* NdAg2Zn3 in P6/mmm: r2SCAN energy of formation -0.29 eV per atom
* CuTl₂As in No. 63: r2SCAN energy of formation 0.01 eV per atom